Within rev-vdW-DF2, the band of the O-H stretch of weakly hydrogen-bonded OH bonded to Si (the lower in wavenumber of 2 such; one mode per cell) at the reacting site before the step Hf-O-H* + TiCl4 → Hf-O-TiCl3* + HCl (earlier: HfCl4 binds at O-H and loses Cl as HCl, then H2O replaces the grafted group's Cl with OH, releasing HCl (three times)) on hydroxylated α-cristobalite SiO$_2$(101) (single silanols, 4.9 OH/nm²) (1.6 nm² cell) (remark: not checked against measurements) is found to have an absolute IR intensity A per cell (E-field perpendicular to the surface) of 15 km/mol.